rubidium astatide (Fm3̄m, cubic) / r2SCAN+rVV10 / min ω_opt(Γ) 74 cm^-1 / highest zone-centre phonon wavenumber with the longitudinal-optical (LO) correction 93 cm^-1